Q: What does rev-vdW-DF2 give for carbon replacing one aluminum atom in the outermost layer of the (110) surface of RuAl terminated by aluminum and ruthenium (optimized geometry has C off its nominal site)?
A: The height of C above the clean surface's top atoms is -0.71 Å, the displacement of C from the lattice site is 1.07 Å, the distance from C to the nearest Ru is 1.99 Å, the distance from C to the nearest Al is 2.13 Å, the Bader charge of C is -0.88 e and the largest displacement of a host atom is 0.20 Å.